Calculations on V_Hg[0] in wurtzite HgTe (supercell of 36 atoms) with r2SCAN meta-GGA yield an average displacement of first-nearest-neighbor atoms away from the defect site of -0.256 Å and a max. displacement of host atoms of 0.265 Å.
With DFT (PBE), we obtain for N substituting for O (site 3 of 4) in Zn4GeSiO8 [P3m1] (1 in 16) a total spin moment ms of the cell of 1 Bohr magnetons and a highest spin magnetic moment among all atomic sites of 0.440 Bohr magnetons.
Calculations on the gallium aluminum arsenide GaAl2As3 [Immm, No. 71] with DFT-LDA yield a DOS within ~0.4 eV of EF of 0.426 states/eV per atom, a Voigt–Reuss–Hill shear modulus of 29.01 GPa, an aggregate Young's modulus Y (VRH) of 78.47 GPa and an isotropic Poisson ratio (VRH) of 0.352.
With DFT (PBE), we obtain for the palladium nickel iridium silicide Pd2Ni5IrSi8 [Cm, No. 8] (remark: doubtful: it includes the strain energy of another functional's geometry) a formation energy referenced to the Pm phases of PdNi3Si4 and PdIr3Si4 of -2.02 meV per atom.
With DFT (PBEsol), we obtain for the (100) face of hafnium titanium carbide Hf5TiC6 [C2/m, No. 12] (film 14.5 angstroms in thickness) a DOS within ~0.2 eV of EF of 0.255 states/eV per atom.
Calculations on CsRbY2Cd2N4 [P222] with MACE-MPA-0 (machine-learned potential) yield a maximum zone-centre vibrational frequency of the computational cell of 525.9 cm^-1.
With DFT (PBEsol), we obtain for Ga_Si in Si4GeC3 [P-43m, No. 215] (1 of 16 replaced) a substitution energy of 0.9 eV.
Calculations on SbSI [P21/m, No. 11] with DFT (PBEsol) yield an E_form of -0.4 eV/atom. Experimentally, SbSI (phase not stated) has a formation enthalpy of -25.4 kcal/mol (vapour pressure measurement).
With DFT (PBEsol), we obtain for a β-Si3N4(0001) slab (film 4.4 angstroms in thickness) (remark: doubtful: it includes the strain energy of another functional's geometry) a specific surface energy of 3.0 J m-2. Experimentally, Si3N4 (phase not stated) has a mean surface energy of 1.8 J/m² (powder, clean, not oxidised).
With MACE-MPA-0+D3(BJ) (machine-learned potential), we obtain for O_i[0] in zinc indium aluminum oxide Zn3InAlO6 [R3m, No. 160] (33-atom simulation cell, with respect to the elemental phases) a ΔEf of 1.5 eV.
With DFT (PBEsol), we obtain for the (010) face of silver selenide AgSe [C2/c, No. 15] (film 4.1 angstroms in thickness) a calculated band-gap energy of 0.0 eV.
With r2SCAN meta-GGA, we obtain for Fe_Cu (16-fold site) in LuCu5 intermetallic [F-43m, No. 216] (1 of 20 replaced) a DOS within ~0.4 eV of EF of 0.618 states/eV per atom, a spin polarization around the Fermi energy of -23.68 %, a total spin moment ms of the cell of 3.14 Bohr magnetons and a highest spin magnetic moment among all atomic sites of 3.249 Bohr magnetons.